Simulation summary

Crystal  Symmetry  Method  Formation energy per atom [eV per atom]
Ba3Mg3Cu2Au  P-6  r2SCAN  -0.19